{"compound": "OH-terminated amorphous HfO2 (6.7 OH nm⁻²)", "system": "HfCl4 adsorbed on a full inhibitor layer of dichlorodimethylsilane (bound by SiMe2Cl2 + H* → SiC2H6Cl* + HCl; 3.3 per nm²), less one molecule per cell,, in-plane cell area 1.19 nm²", "method": "transition-state theory on optB88-vdW//r2SCAN+rVV10", "remark": "not checked against measurements; one patch of a glass that a learned potential made; with estimated vibrations", "molecular desorption activation energy from the local Arrhenius slope at 250 °C [eV]": 1.07, "log10 of the molecular desorption rate constant in s⁻¹ at 150 °C": 5.1, "log10 of the molecular desorption rate constant in s⁻¹ at 250 °C": 7.5, "log10 of the molecular desorption rate constant in s⁻¹ at 350 °C": 9.2}
{"compound": "disordered RuO2/Ru(0001) with 3.8 OH nm⁻², a stand-in for ruthenium's native oxide", "system": "tris(acetylacetonato)ruthenium adsorbed, in-plane cell area 1.57 nm²", "method": "transition-state theory on rev-vdW-DF2//r2SCAN+rVV10", "remark": "not checked against measurements; its electronic state is in doubt; one patch of a glass that a learned potential made", "molecular desorption activation energy from the local Arrhenius slope at 250 °C [eV]": 1.31, "log10 of the molecular desorption rate constant in s⁻¹ at 150 °C": 5.7, "log10 of the molecular desorption rate constant in s⁻¹ at 250 °C": 8.7, "log10 of the molecular desorption rate constant in s⁻¹ at 350 °C": 10.7, "log10 of the molecular desorption rate constant in s⁻¹ at 450 °C": 12.2}
{"compound": "bare W(110)", "system": "Hf(NO3)4 adsorbed on a full inhibitor layer of aniline (bound by aniline → C6H6N* + ½ H2; 2.7 per nm²), 1.48 nm² cell", "method": "transition-state theory on r2SCAN+rVV10", "remark": "not checked against measurements; the adsorbed precursor is ionized, so this holds only at about one per cell; with estimated vibrations", "molecular desorption activation energy from the local Arrhenius slope at 250 °C [eV]": 1.11, "log10 of the prefactor of molecular desorption in s⁻¹ at 250 °C": 17.7, "log10 of the molecular desorption rate constant in s⁻¹ at 150 °C": 4.4, "log10 of the molecular desorption rate constant in s⁻¹ at 250 °C": 7.0, "log10 of the molecular desorption rate constant in s⁻¹ at 350 °C": 8.7}
{"compound": "hydroxylated rutile SnO2(110) (4.7 terminal and 4.7 bridging OH per nm²)", "system": "HfCl4 adsorbed on a full inhibitor layer of (dimethylamino)trimethylsilane (bound by SiMe3(NMe2) + H* → SiC3H9* + C2H7N; 2.3 per nm²), less one molecule per cell,, in-plane cell area 1.29 nm²", "method": "transition-state theory on rev-vdW-DF2//r2SCAN+rVV10", "remark": "not checked against measurements; sensitive to the slab's thickness; with estimated vibrations", "molecular desorption activation energy from the local Arrhenius slope at 250 °C [eV]": 1.41, "log10 of the molecular desorption rate constant in s⁻¹ at 150 °C": 1.2, "log10 of the molecular desorption rate constant in s⁻¹ at 250 °C": 4.4, "log10 of the molecular desorption rate constant in s⁻¹ at 350 °C": 6.6}
{"compound": "clean amorphous Al2O3", "system": "tricarbonyl(trimethylenemethane)ruthenium adsorbed on a full inhibitor layer of aniline (bound by aniline → C6H6N* + H*; 2.7 per nm²), less one molecule per cell,, in-plane cell area 1.11 nm²", "method": "transition-state theory on HSE06-D3(BJ)//r2SCAN+rVV10", "remark": "not checked against measurements; one patch of a glass that a learned potential made; with estimated vibrations", "molecular desorption activation energy from the local Arrhenius slope at 250 °C [eV]": 0.97, "log10 of the molecular desorption rate constant in s⁻¹ at 150 °C": 6.0, "log10 of the molecular desorption rate constant in s⁻¹ at 250 °C": 8.2, "log10 of the molecular desorption rate constant in s⁻¹ at 350 °C": 9.7}
{"compound": "amorphous SiO2 with 4.1 OH per nm², carrying the product of O-H* + Ru(cymene)(chd) → O-Ru(cymene)(chd·H)*", "system": "H2 adsorbed, 1.45 nm² cell", "method": "transition-state theory on optB88-vdW//r2SCAN+rVV10", "remark": "not checked against measurements; one patch of a glass that a learned potential made; the precursor's own reaction is doubtful; the slab has a lower form", "molecular desorption activation energy from the local Arrhenius slope at 250 °C [eV]": 0.11, "log10 of the molecular desorption rate constant in s⁻¹ at 150 °C": 10.8, "log10 of the molecular desorption rate constant in s⁻¹ at 250 °C": 11.0, "log10 of the molecular desorption rate constant in s⁻¹ at 350 °C": 11.2, "log10 of the molecular desorption rate constant in s⁻¹ at 450 °C": 11.3}
{"compound": "clean ruthenium (0001) surface", "system": "RuO4 adsorbed on a full inhibitor layer of (dimethylamino)dimethyl(octyl)silane (bound by SiMe2(nOct)(NMe2) → SiC12H28N* + ½ H2; 1.9 per nm²), less one molecule per cell,, in-plane cell area 1.57 nm²", "method": "transition-state theory on optB88-vdW//r2SCAN+rVV10", "remark": "not checked against measurements; the reference layer relaxed to a lower form; with estimated vibrations", "molecular desorption activation energy from the local Arrhenius slope at 250 °C [eV]": 3.68, "log10 of the molecular desorption rate constant in s⁻¹ at 150 °C": -26.1, "log10 of the molecular desorption rate constant in s⁻¹ at 250 °C": -17.7, "log10 of the molecular desorption rate constant in s⁻¹ at 350 °C": -12.1}
{"compound": "hydroxylated monoclinic ZrO2(-111), with 4.5 bridging OH per nm², carrying the product of O-H* + Mo(NtBu)2(NMe2)2 → O-Mo(NtBu)2(NMe2)* + HNMe2", "system": "H2 adsorbed, in-plane cell area 1.33 nm²", "method": "transition-state theory on ωB97M-V//r2SCAN+rVV10", "remark": "not checked against measurements", "molecular desorption activation energy from the local Arrhenius slope at 250 °C [eV]": 0.02, "log10 of the molecular desorption rate constant in s⁻¹ at 150 °C": 12.8, "log10 of the molecular desorption rate constant in s⁻¹ at 250 °C": 12.8, "log10 of the molecular desorption rate constant in s⁻¹ at 350 °C": 12.8, "log10 of the molecular desorption rate constant in s⁻¹ at 450 °C": 12.8}
{"compound": "non-crystalline Si3N4 with 4.3 surface NH2 and 4.3 surface NH per square nanometer", "system": "(cyclopentadienyl)tris(dimethylamido)hafnium adsorbed, in-plane cell area 1.16 nm²", "method": "transition-state theory on rev-vdW-DF2//r2SCAN+rVV10", "remark": "not checked against measurements; a lower, reacted state exists; one patch of a glass that a learned potential made; the slab has a lower form", "molecular desorption activation energy from the local Arrhenius slope at 250 °C [eV]": 0.84, "log10 of the molecular desorption rate constant in s⁻¹ at 150 °C": 9.1, "log10 of the molecular desorption rate constant in s⁻¹ at 250 °C": 11.1, "log10 of the molecular desorption rate constant in s⁻¹ at 350 °C": 12.3}
{"compound": "clean molybdenum (110) surface", "system": "MoF6 adsorbed on a full inhibitor layer of trimethoxy(propyl)silane (bound by Si(nPr)(OMe)3 → SiC5H13O2* + CH2O* + ½ H2; 2.0 per nm²), in-plane cell area 1.54 nm²", "method": "transition-state theory on r2SCAN+rVV10", "remark": "not checked against measurements; it binds more strongly between the inhibitors; the adsorbed precursor is ionized, so this holds only at about one per cell; with estimated vibrations", "molecular desorption activation energy from the local Arrhenius slope at 400 °C [eV]": 1.98, "log10 of the prefactor of molecular desorption in s⁻¹ at 400 °C": 15.3, "log10 of the molecular desorption rate constant in s⁻¹ at 250 °C": -3.8, "log10 of the molecular desorption rate constant in s⁻¹ at 400 °C": 0.5, "log10 of the molecular desorption rate constant in s⁻¹ at 550 °C": 3.2}
{"compound": "clean copper (110) surface", "system": "tricarbonyl(trimethylenemethane)ruthenium adsorbed, in-plane cell area 1.08 nm²", "method": "transition-state theory on rev-vdW-DF2//r2SCAN+rVV10", "remark": "this method missed its lab check on desorption; the adsorbed molecule has a nearly broken bond", "molecular desorption activation energy from the local Arrhenius slope at 250 °C [eV]": 2.09, "log10 of the molecular desorption rate constant in s⁻¹ at 150 °C": -6.3, "log10 of the molecular desorption rate constant in s⁻¹ at 250 °C": -1.5, "log10 of the molecular desorption rate constant in s⁻¹ at 350 °C": 1.7, "log10 of the molecular desorption rate constant in s⁻¹ at 450 °C": 4.0}
{"compound": "amorphous Si2N2O with 1.7 NH2, 3.4 OH and 3.4 NH per nm²", "system": "bis(cyclopentadienyl)ruthenium adsorbed, 1.18 nm² cell", "method": "transition-state theory on ωB97M-V//r2SCAN+rVV10", "remark": "not checked against measurements; one patch of a glass that a learned potential made; the slab has a lower form", "molecular desorption activation energy from the local Arrhenius slope at 250 °C [eV]": 0.75, "log10 of the molecular desorption rate constant in s⁻¹ at 150 °C": 7.6, "log10 of the molecular desorption rate constant in s⁻¹ at 250 °C": 9.3, "log10 of the molecular desorption rate constant in s⁻¹ at 350 °C": 10.5, "log10 of the molecular desorption rate constant in s⁻¹ at 450 °C": 11.3}